First-principles data

sphalerite ZnTe, +2% (001) biaxial strain; SevenNet-0 (machine-learned potential); energy relative to the unstrained structure 3.242 meV/atom; mean biaxial stress (tension positive) 0.870 GPa
Al2GaPAs2 (P3m1), +2% (0001) biaxial strain; GFN1-xTB (tight binding); energy relative to the unstrained structure 7.135 meV/atom; mean biaxial stress (tension positive) 2.491 GPa
In2TeS (Fmmm), under uniaxial strain of +1.6% in the [001] direction; PET-MAD-S 1.6 (machine-learned potential); energy relative to the unstrained structure 0.650 meV/atom; uniaxial stress (+ tensile, − compressive) 0.425 GPa
AlCuCo (F-43m), +1.5% (111) biaxial strain; EAM (force field); energy relative to the unstrained structure 0.271 meV/atom; mean biaxial stress (tension positive) 0.037 GPa
GeBiSbTe4, isolated sheet, uniaxial strain of +3% parallel to the shortest primitive vector; SevenNet-l3i5 (machine-learned potential); energy relative to the unstrained structure 3.259 meV/atom; σ2D (uniaxial, tensile positive) 1.503 N/m
Tl4O3, sheet, -2% biaxial strain in its plane; DFT (PBEsol); energy relative to the unstrained structure 5.004 meV/atom; average in-plane stress σ2D (+ tensile, − compressive) -1.699 N/m
Cu2H2OS (Pm), -2.4% uniaxial strain along [010], other dimensions held; DFT (PBE); energy relative to the unstrained structure 2.407 meV/atom; uniaxial stress (+ tensile, − compressive) -2.417 GPa
SiGe (Pmma), -2% (010) biaxial strain; Tersoff (force field); energy relative to the unstrained structure 10.63 meV/atom; mean biaxial stress (tension positive) -4.122 GPa
SnVS4, isolated sheet, -1% in-plane biaxial strain; PET-OMat-S (machine-learned potential); energy relative to the unstrained structure 1.975 meV/atom; average in-plane stress σ2D (+ tensile, − compressive) -0.890 N/m
Ni4ZrCe (F-43m), -2% (001) biaxial strain; PET-OMat-S (machine-learned potential); energy relative to the unstrained structure 5.882 meV/atom; mean biaxial stress (tension positive) -3.343 GPa
Rb4GeS4 (P-43m), -1.5% (001) biaxial strain; SevenNet-0 (machine-learned potential); energy relative to the unstrained structure 1.091 meV/atom; mean biaxial stress (tension positive) -0.351 GPa
AlGaP2 (P-4m2), -1.2% (110) biaxial strain; PET-OMAD-S (machine-learned potential); energy relative to the unstrained structure 2.186 meV/atom; mean biaxial stress (tension positive) -1.467 GPa
NiPtGeSi (P21), +2% (100) biaxial strain; WC (remark: doubtful: it includes the strain energy of another functional's geometry); energy relative to the unstrained structure 2.042 meV/atom
cubic perovskite NbSrO3, uniaxial ε_[110] = -1.5%, ε⊥ = 0; DFT (PBE); energy relative to the unstrained structure 2.699 meV/atom; uniaxial stress (+ tensile, − compressive) -4.178 GPa
Pt4Ge3Si3 (Pm), shear strain of +4.5% between the [100] and [001] directions; SevenNet-0 (machine-learned potential); energy relative to the unstrained structure 4.106 meV/atom; stress in shear 1.679 GPa
m-ZrO2, under uniaxial strain of +1% in the [001] direction; SevenNet-0 (machine-learned potential); energy relative to the unstrained structure 0.618 meV/atom; uniaxial stress (+ tensile, − compressive) 1.650 GPa
δ′-Ti2N, +3% (001) biaxial strain; GFN1-xTB (tight binding); energy relative to the unstrained structure 11.73 meV/atom; mean biaxial stress (tension positive) 4.736 GPa
ZnHgPI (Pmm2), +1% (001) biaxial strain; PET-OMAD-S (machine-learned potential); energy relative to the unstrained structure 1.253 meV/atom; mean biaxial stress (tension positive) 0.706 GPa
infinite-layer CoCaO2 (P4/mmm), under uniaxial strain of +1.6% in the [100] direction; SevenNet-l3i5 (machine-learned potential); energy relative to the unstrained structure 0.551 meV/atom; uniaxial stress (+ tensile, − compressive) 0.928 GPa
AlB5P6 (Cm), under uniaxial strain of +0.8% in the [100] direction; PET-OMat-S (machine-learned potential); energy relative to the unstrained structure 0.661 meV/atom; uniaxial stress (+ tensile, − compressive) 2.039 GPa
Ga2BP3 (Imm2), +1.5% (001) biaxial strain; MACE-MPA-0 (machine-learned potential); energy relative to the unstrained structure 2.913 meV/atom; mean biaxial stress (tension positive) 1.751 GPa
ilmenite FeTiO3 (R-3), -1.2% (0001) biaxial strain; MACE-MPA-0 (machine-learned potential); energy relative to the unstrained structure 2.901 meV/atom; mean biaxial stress (tension positive) -3.488 GPa
AlSc2Y3N6 (P3m1), uniaxial ε_[11-20] = +2.4%, ε⊥ = 0; PET-OMat-S (machine-learned potential); energy relative to the unstrained structure 6.892 meV/atom; uniaxial stress (+ tensile, − compressive) 7.144 GPa
TiO2-B, under uniaxial strain of -1% in the [010] direction; Buckingham (force field); energy relative to the unstrained structure 1.128 meV/atom; uniaxial stress (+ tensile, − compressive) -3.059 GPa
TiZnMnO4 (Imma), under uniaxial strain of -1.5% in the [001] direction; rigid-ion Morse (force field); energy relative to the unstrained structure 1.085 meV/atom; uniaxial stress (+ tensile, − compressive) -2.021 GPa
alpha-AlLiO2 (R-3m), +2% (0001) biaxial strain; r²SCAN+D4; energy relative to the unstrained structure 9.692 meV/atom; mean biaxial stress (tension positive) 9.924 GPa
wurtzite ZnO (P63mc), under uniaxial strain of -0.8% in the [1-100] direction; DFT (PBE); energy relative to the unstrained structure 0.298 meV/atom; uniaxial stress (+ tensile, − compressive) -0.930 GPa
Nb4AsP3 (C2), -3% (001) biaxial strain; PET-OMat-S (machine-learned potential); energy relative to the unstrained structure 40.45 meV/atom; mean biaxial stress (tension positive) -13.84 GPa
GeSi7 (C2/m), -0.75% (010) biaxial strain; DFT (r2SCAN); energy relative to the unstrained structure 1.634 meV/atom; mean biaxial stress (tension positive) -1.667 GPa
Cd2SSe (P-6m2), +1.2% (0001) biaxial strain; PBEsol+D3(BJ); energy relative to the unstrained structure 2.232 meV/atom; mean biaxial stress (tension positive) 1.414 GPa
hexagonal Ge2Sb2Te5, -2.4% (0001) biaxial strain; rVV10; energy relative to the unstrained structure 8.842 meV/atom; mean biaxial stress (tension positive) -1.936 GPa
Cr3Si-type PtNb3, uniaxial ε_[110] = +2%, ε⊥ = 0; PET-OMat-S (machine-learned potential); energy relative to the unstrained structure 6.508 meV/atom; uniaxial stress (+ tensile, − compressive) 5.786 GPa